DFT results

Calculations on Cd₃SiO₅ (cadmium oxyorthosilicate) (space group P4/nmm, #129) ((001)-plane biaxial strain: +1%) with PBEsol (remark: doubtful) yield a mh* (harmonic average over directions) of 1.149 m0. Calculations on Sn₂PtS₅Se (space group Cm, #8) with LDA yield a mh* (harmonic average over directions) of 0.414 m0. With r2SCAN, we obtain for GeSi₂O₆ (space group C2, #5) (uniaxial [001] strain of -1.5%) (remark: doubtful) a mh* (harmonic average over directions) of 3.382 m0. With PBEsol, we obtain for Cu₂Ga₂S₃Se (space group Pc, #7) a mh* (harmonic average over directions) of 0.283 m0 and a relative energy taking the C2 atomic ordering with 50% unlike-species pairs as zero of 1.077 meV atom⁻¹. Calculations on a 2D form of SnGeSb₄Te₈ with r2SCAN yield a mh* (harmonic average over directions) of 0.307 m0. With PBE, we obtain for ordered Mg₀.₂₅Zn₀.₇₅O (space group R3m, #160) ((10-10)-plane biaxial strain: -1.5%) a mh* (harmonic average over directions) of 0.582 m0, a strain energy of 3.404 meV atom⁻¹ and a half-trace of the in-plane stress tensor (compression negative) of -2.791 GPa. Calculations on the indium aluminum arsenide InAl₅As₆ (space group P3m1, #156) with PBEsol yield a mh* (harmonic average over directions) of 0.245 m0. Calculations on AlGaAsP (space group Pmm2) (+2.4% biaxial strain in the (010) plane, other dimensions held) with r2SCAN yield a mh* (harmonic average over directions) of 0.235 m0, a strain energy of 14.88 meV atom⁻¹ and a half-trace of the in-plane stress tensor (compression negative) of 4.367 GPa. With PBEsol, we obtain for LaSc2S4Br (space group P4/mmm) (+1.5% shear strain between [001] and [100]) a mh* (harmonic average over directions) of 0.612 m0, a strain energy of 0.135 meV atom⁻¹ and a shear stress of 0.101 GPa. With LDA, we obtain for ScAlO₃ (scandium orthoaluminate) (space group R32, #155) (remark: doubtful) a mh* (harmonic average over directions) of 1.766 m0. With PBE, we obtain for HfGeSi₄N₈ (space group Pm, #6) (ε_biax = +2.4% in the (001) plane, all other strains zero) a mh* (harmonic average over directions) of 1.233 m0. Calculations on alpha-aluminum trihydride with LDA (remark: doubtful) yield a mh* (harmonic average over directions) of 1.367 m0. With r2SCAN, we obtain for Zn₂Cd₄SeTe₅ (space group Pmm2, #25) ((010)-plane biaxial strain: +0.8%) a mh* (harmonic average over directions) of 0.221 m0, a strain energy of 0.813 meV atom⁻¹ and a half-trace of the in-plane stress tensor (compression negative) of 0.620 GPa. With PBEsol, we obtain for ordered Sc₀.₈In₀.₂N (space group Immm, #71) a mh* (harmonic average over directions) of 0.471 m0. Calculations on InGa3Al4N8 (space group Cm) (+1% uniaxial strain along [001]) with r2SCAN yield a mh* (harmonic average over directions) of 0.828 m0, a strain energy of 0.997 meV atom⁻¹ and a tension-positive uniaxial stress of 2.948 GPa. Calculations on MgSb2TiS6 (space group R3) with AM05 yield a mh* (harmonic average over directions) of 0.613 m0. Calculations on RbMg4ScAs4 (space group P2/m) with r2SCAN+rVV10 yield a mh* (harmonic average over directions) of 0.248 m0. Calculations on cubic perovskite rubidium tribromoplumbate (at p = 4 GPa) with WC yield a mh* (harmonic average over directions) of 0.087 m0. With PBEsol, we obtain for ordered Ga₀.₈Al₀.₂As (space group I-4, #82) a mh* (harmonic average over directions) of 0.105 m0. Calculations on InAlS3 (space group Cm) (-3% uniaxial strain along [010], other dimensions held) with LDA yield a mh* (harmonic average over directions) of 0.555 m0. With PBE, we obtain for Hf2IrAgSn2 (space group R3m) (-0.8% uniaxial strain along [1-100]) a mh* (harmonic average over directions) of 0.466 m0. With WC, we obtain for RbLaAu4O8 (space group I-4) (-1.2% biaxial strain in the (001) plane) (remark: doubtful) a mh* (harmonic average over directions) of 3.354 m0. With PBEsol, we obtain for the calcium zinc oxide CaZn₃O₄ (space group I-42m, #121) a mh* (harmonic average over directions) of 1.062 m0, a Voigt–Reuss–Hill shear modulus of 29.00 GPa, a VRH Young's modulus of 80.74 GPa, an elastic stiffness constant C11 of 152.3 GPa and an elastic stiffness constant C12 of 114.9 GPa. With PBEsol, we obtain for In2Ga2AlN5 (space group Imm2) (+1% biaxial strain in the (001) plane) a mh* (harmonic average over directions) of 0.267 m0, a strain energy of 1.510 meV atom⁻¹ and a half-trace of the in-plane stress tensor (compression negative) of 1.971 GPa.